DFT results

Calculations on a vacant S site in zinc-blende ZnS (charge +2, atom: S with 4 Zn at 2.25 to 2.38 Å, 3.8 Å from the defect) with r2SCAN ΔSCF (remark: such values missed their lab check, which had only other elements) yield a core-level S 2p binding-energy shift (relative to the perfect crystal) of 0.88 eV, an initial-state part of the S 2p shift (relative to the perfect crystal) of 0.88 eV and a final-state (screening) part of the S 2p shift (relative to the perfect crystal) of 0.00 eV.
With HSE06 ΔSCF on r2SCAN geometries, we obtain for a complex of Ba incorporated on the Hf sublattice and S incorporated on the O sublattice in baddeleyite-type hafnium oxide (charge -2, on the O site with 3 Hf at 2.04 to 2.14 Å, atom: S with 4 Hf at 2.40 to 3.22 Å, 9 O at 2.63 to 3.07 Å and 1 Ba at 2.87 Å, part of the defect) (remark: such values missed their lab check, which had only other elements) a core-level S 2p binding-energy shift (relative to S on O's site at charge 0) of -0.63 eV.
With PBEsol ΔSCF on r2SCAN geometries, we obtain for a complex of substitutional Pt and substitutional S in diamond cubic silicon [Fd-3m] (charge -2, atom: S with 2 Si at 2.10 to 2.11 Å, part of the defect) (remark: such values missed their lab check, which had only other elements; one k-point can split like atoms by about 0.3 eV; less sure, as charge may have moved towards the hole) a core-level S 2p binding-energy shift (relative to S on Si's site at charge 0) of -1.66 eV.
With r2SCAN ΔSCF, we obtain for S on N's site next to S on N's site in BN [F-43m] (charge 0, atom: S with 4 B at 1.73 to 1.79 Å, part of the defect) (remark: such values missed their lab check, which had only other elements) a core-level S 2p binding-energy shift (relative to S on N's site at charge +1) of -0.94 eV, an initial-state part of the S 2p shift (relative to S on N's site at charge +1) of -0.81 eV and a final-state (screening) part of the S 2p shift (relative to S on N's site at charge +1) of -0.13 eV.